1. OH-terminated amorphous SiO2 (4.1 OH nm⁻²), reaction O-[C4H12NSi]* + Zr(NMe2)4 → O-Zr(NMe2)3* + [C4H12NSi]NMe2 (Zr(NMe2)4 = tetrakis(dimethylamido)zirconium) at a full inhibitor layer of bis(dimethylamino)dimethylsilane (bound by SiMe2(NMe2)2 + H* → SiC4H12N* + C2H7N; 2.1 per nm²), less one molecule per cell,, 1.45 nm² cell: HSE06-D3(BJ)//r2SCAN+rVV10 (remark: not checked against measurements; one patch of a glass that a learned potential made; the reference layer relaxed to a lower form; the slab has a lower form) apparent activation energy relative to the separated reactants 0.66 eV, barrier height measured from the adsorbed state 1.58 eV, energy change of reaction from isolated reactants to adsorbed products -0.89 eV, reaction energy to the fully separated products, referenced to the separated reactants -0.45 eV